Computed values

When HfPd8 (#139) is calculated with HSE06, the formation energy is -0.56 eV per atom.

When CsF6LiZr (#163) is calculated with DD-r2SCANH, the calculated band gap Eg is 12.69 eV.